First-principles data

crystal & space group & theory & occupation n_4d per Y atom & yttrium 4d band centre (filled states only, Fermi level at zero) [eV] & occupation n_3d per Cu atom & copper 3d band centre (filled states only, Fermi level at zero) [eV] \\
\hline
Ca-Y-Cu compound Ca$_{2}$YCu$_{9}$ & P6$_{3}$/mmc & DFT (r2SCAN) & 2.2 & -2.72 & 9.8 & -3.21 \\